Simulation summary

* α-cristobalite SiO2(101) with 4.9 single silanols per nm², reaction O-H* + Ir(EtCp)(cod) → O-Ir(cod)* + EtCpH (first ligand exchange; cod = 1,5-cyclooctadiene), 1.63 nm² cell: HSE06-D3(BJ)//r2SCAN+rVV10 (remark: r2SCAN+rVV10 missed its lab check on barriers; the saddle may be that of another motion) ΔE‡ (from the adsorbed state) 1.55 eV, energy of the transition state above the separated reactants 0.51 eV, reverse barrier from the adsorbed products 0.46 eV, overall activation energy, largest rise from any state to a later one, with desorption included 2.54 eV
* (110) face of silicon in which every outermost atom carries one hydrogen atom, reaction Si-H* + MoO2Cl2 → Si-Cl* + MoHO2Cl, A = 1.25 nm² per cell: rev-vdW-DF2//r2SCAN+rVV10 (remark: r2SCAN+rVV10 missed its lab check on barriers) barrier height measured from the adsorbed state 1.27 eV, saddle-point energy relative to the isolated reactants 0.94 eV
* Si(001) 2×1 surface with the first layer replaced by Ge, without co-adsorbates, reaction SiCl2* → SiCl* + Cl* (decomposition of an adsorbed fragment; the group's Cl moves to a surface Ge atom that is two bonds from its site) bridging the two atoms of one dimer (Ge and Ge), A = 2.36 nm² per surface cell: HSE06-D3(BJ)//r2SCAN+rVV10 (remark: r2SCAN+rVV10 missed its lab check on barriers) E_act 0.93 eV, reverse barrier 0.47 eV
* a-HfO₂ with 6.7 OH/nm², etch step *Hf + *OH + HF(g) → *Hf-F + H2O(g) (HF turning OH into H2O), surface area of 1.19 nm² per cell: ωB97M-V//r2SCAN+rVV10 (remark: not checked against measurements; one patch of a glass that a learned potential made; other bonds change too) energy barrier referenced to an intermediate 0.29 eV, ΔETS (relative to the separated reactants) -0.70 eV, reverse barrier from the adsorbed products 0.79 eV
* a-Si₃N₄ with an areal density of 4.3 per nm² for NH₂ and 4.3 per nm² for NH, reaction N-H* + MoCl5 → N-MoCl4* + HCl at a full inhibitor layer of butanoic acid (bound by nPrCOOH + NH2* → C4H7O2* + NH3; 4.3 per nm²), A = 1.16 nm² per cell: optB88-vdW//r2SCAN+rVV10 (remark: not checked against measurements; from a constrained structure, not a true saddle; its edge-sharing tetrahedra may be unusually reactive; its electronic state is in doubt; one patch of a glass that a learned potential made; the slab has a lower form) barrier height measured from the adsorbed state 1.93 eV
* otherwise H-covered 4H-SiC(0001) with bilayer steps, reaction SiH3* → SiH2* + H* (decomposition of an adsorbed fragment; the group's H moves to a surface C atom that is two bonds from its site) at two neighbouring atoms of a step's edge (C-SiH3 and bare C), 2.62 nm² cell: rev-vdW-DF2//r2SCAN+rVV10 (remark: r2SCAN+rVV10 missed its lab check on barriers) E_act 0.59 eV, reverse barrier 1.37 eV